Computed values

Crystal & Case & Functional & Remark & Result \\
\hline
amorphous WO3 with 4.1 OH per nm² (a model of tungsten's native oxide), carrying the product of O-H* + Ru(cymene)(chd) → O-Ru(chd)(cymene·H)* & reaction Ru(chd)(cymene·H)* + H2 → RuH(chd)* + cymene·H2 (with further changes of bonds), surface cell area 1.46 nm², p = 10 Pa & transition-state theory on r²SCAN+rVV10 & not checked against measurements; a lower path may exist; one patch of a glass that a learned potential made & Arrhenius activation energy of the reaction from the adsorbed state (250 °C) 1.08 eV; log10 of the prefactor of the reaction from the adsorbed state in s⁻¹ (250 °C) 11.2; log10 of the rate constant of the reaction from the adsorbed state in s⁻¹ (250 °C) 0.9; log10 of the reaction probability per collision (250 °C) -11.5 \\
pristine Mo(110) & reaction Al(iBu)3 → C12H26Al* + H* (by C-H scission; Al(iBu)3 = triisobutylaluminium) at a full inhibitor layer of butanethiol (bound by BuSH → C4H9S* + ½ H2; 5.9 per nm²), less one molecule per cell,, surface cell area 1.54 nm², p = 10 Pa & transition-state theory on optB88-vdW//r²SCAN+rVV10 & not checked against measurements; an unconfirmed saddle; with estimated vibrations & Arrhenius activation energy of the reaction from the adsorbed state (250 °C) 1.39 eV; log10 of the rate constant of the reaction from the adsorbed state in s⁻¹ (250 °C) -1.5; log10 of the reverse rate constant in s⁻¹ (250 °C) 6.5; log10 of the reaction probability per collision (250 °C) -12.5 \\